First-principles data

- orthorhombic TaNbAsP (Imm2), -3.6% biaxial strain in the (010) plane: DFT (r2SCAN) volume 16.0 Å^3/atom
- rhombohedral SnCdSSe (R3m), on the lattice of SnGeSSe: DFT (r2SCAN) (remark: without LO-TO splitting) highest-frequency Γ mode without LO–TO splitting 203 cm^-1
- CaCdZn2O4 (Amm2), +1.5% biaxial strain in the (010) plane: PBEsol+SOC average electron effective mass 0.19 m_e
- cubic Cs$_{2}$AgAsBr$_{6}$ (Fm$\bar{3}$m): PET-OMat-S (machine-learned potential) volume 34.2 Å^3/atom